Computed values

Compound & Space group & Case & Theory & Remark & γ_surf [J/m^2] \\
\hline
CN4Ta2V3 & I4/mmm & (110) slab, 6.3 Å film & DFT (r2SCAN) & doubtful: it includes the strain energy of another functional's geometry & 1.33 \\